Calculations on Ba2FeAuO6 (Fm-3m, No. 225) with r2SCAN+U yield a formation enthalpy of -1.8 eV/atom.